DFT results

MgScPt [P31m], Pd substituting for Pt (next to 6 Mg and 3 Sc), 1 in 18 / r2SCAN meta-GGA / energy of substitution 0.95 eV
cubic TiRuRhAl [#216], gallium at the aluminum position (Ga_Al), 1 out of 8 / mBEEF (remark: doubtful: it includes the strain energy of another functional's geometry) / energy of substitution 0.67 eV
orthorhombic YAuOSe [#67], sulfur at the oxygen position (S_O), 1 out of 8 / HSE06 hybrid DFT (remark: doubtful: it includes the strain energy of another functional's geometry) / energy of substitution 4.40 eV
Ba5Sr4Ca4 [P-1], Y substituting for Sr, 1 in 8 / vdW-DF2 (remark: doubtful: it includes the strain energy of another functional's geometry) / energy of substitution 0.43 eV
cubic Co7Cu [#225], silver at the copper position (Ag_Cu), 1 out of 4 / MACE-MPA-0 (machine-learned potential) / energy of substitution 1.21 eV
trigonal NaBa2Ta3O9 [#164], nitrogen at the oxygen position (N_O) (4-fold site), 1 out of 18 / MS1 (remark: doubtful: it includes the strain energy of another functional's geometry) / energy of substitution 2.50 eV
rhombohedral MgFeBi2O6 [#146], antimony at the bismuth position (Sb_Bi) (site 2 of 2), 1 out of 8 / r2SCAN meta-GGA (remark: doubtful: the cells may differ in a second way, such as a distortion that only some of them made, so their differences needn't come from the stated change) / energy of substitution -1.40 eV
triclinic SrV4O10 [#2], palladium at the vanadium position (Pd_V) (site 2 of 4), 1 out of 8 / r2SCAN meta-GGA / energy of substitution 7.88 eV